DFT results

AgSeVO5 (Pbcm, no. 57), +0.75% biaxial strain parallel to (100) | DFT-PBEsol (remark: doubtful) | m_e*: 0.87 m_e
ordered AlP0.5As0.25Sb0.25 (Pmm2, no. 25) | DFT-PBEsol | m_e*: 0.27 m_e
ordered In0.25Ga0.75Se0.75S0.25 (P3m1, no. 156), 4 GPa | LDA+SOC (remark: doubtful) | m_e*: 0.09 m_e
CuPt-ordered InAlP2 (R3m) | revPBE | m_e*: 0.33 m_e
PbCaHf2O6 (I-42m) | optB86b-vdW (remark: doubtful) | m_e*: 0.44 m_e
Na2CoGaO4 (P-3m1) | DFT (LDA) | m_e*: 1.83 m_e
CsGeCl3 (R3m) | DFT (r2SCAN) | m_e*: 0.59 m_e
lanthanum lead hafnium oxide La2PbHfO6 (R-3, no. 148) | r2SCAN+rVV10 | m_e*: 1.49 m_e
Li2TeO3 (C2/c, no. 15), -3.6% biaxial strain parallel to (001) | PBE+D3(BJ) | m_e*: 1.27 m_e
CdZn4S4Se (R3m), +0.75% biaxial strain in the (0001) plane | DFT-PBEsol | m_e*: 0.14 m_e
ordered Hf0.25Ti0.75O2 (Cmmm, no. 65), +3% biaxial strain parallel to (100) | optB88-vdW (remark: doubtful) | m_e*: 1.13 m_e
CaSeO4 (F-43m) | revTPSS | m_e*: 0.42 m_e